| Compound | Symmetry | System | Method | net magnetic moment of the simulation cell (spin only) [Bohr magnetons] | Highest spin moment of any atom [Bohr magnetons] |
|---|---|---|---|---|---|
| α-N4Si3 | P31c | substitutional S on the N site (SN) (site 1 of 4), 1 out of 16 | PBE+D3 | 1 | 0.320 |
| AgCrTe2 | R3m | neutral C interstitial, 28-atom cell | DFT (LDA) | 19 | 3.526 |